Simulation summary

formula, symmetry, system, theory, remark, result
Pb2ZrTiO6, Pmm2, -1.6% biaxial strain in the (001) plane, GGA-PBEsol, doubtful, CBM effective mass 1.02 m_0
GeSiO4, I-4, -, MACE-MPA-0 (machine-learned potential), -, V/N 16.3 Å³/atom